{"compound": "orthorhombic silicon phosphide", "system": "nanosheet, layer number N = 1", "method": "rev-vdW-DF2", "orientationally averaged effective hole mass (harmonic average) [m₀]": 0.443}